Computed values

formula, case, theory, remark, computed in-gap impurity band centroid above the valence band edge [eV], computed offset from the valence band maximum to the bottom of the in-gap dopant band [eV], computed upper edge of the in-gap impurity band relative to the VBM [eV], occupancy of the in-gap impurity band [%], fraction of the in-gap impurity band localized on O [%], weight on the first coordination shell of O of the impurity band (IB) within the bandgap [%]
oxygen-doped GaSb (F-43m) with a dopant concentration of 5.5×10²⁰ atoms/cm³ (3.12% of the antimony replaced), "periodic array of neutral dopants, at the undoped r2SCAN+rVV10 lattice, site symmetry 3m, no spin-orbit coupling", r2SCAN meta-GGA, "not checked against measurements; another form is close in energy, and other methods may prefer it; its carriers are neither clearly free nor bound", 0.46, 0.00, 0.68, 50, 5, 26